compound, symmetry, theory, remark, mean electron mass [electron masses]
ZrP2O6F2, P-3m1, TASK, doubtful, 1.25
NaGeO6I, P312, DFT-r2SCAN, -, 0.55
ordered Sc0.5In0.5N, R3m, DFT-r2SCAN, -, 0.22
MgAs2, I4122, DFT-PBEsol, -, 0.12
Na3Mg2BiO6, C2/m, DFT-PBEsol, -, 0.40
Ag3PS4, I-42m, HISS, -, 0.26
Ba2Ca3Bi2O2, P-4m2, MS1, -, 0.19
Zn6SSe2Te3, Pm, DFT (LDA), -, 0.10
Ba2SiS4 (barium orthothiosilicate), Ama2, DFT-PBEsol, -, 0.87
Sr2PtSe, P4/mmm, DFT-PBEsol, doubtful: two programs disagree under PBEsol, 0.17
Sc2CS, R3m, TASK, -, 0.35
CsBrCl2 (caesium dichlorobromide), R-3m, DFT-PBEsol, -, 0.88
BaTaNbO6, Cm, DFT-PBEsol, -, 1.20
CdSnO3 (cadmium metastannate), R3c, WC, -, 0.13
K4SeSO6, P3m1, DFT-r2SCAN, -, 1.79
MgLi2SnTe4, I-4, v2-sregTM, -, 0.58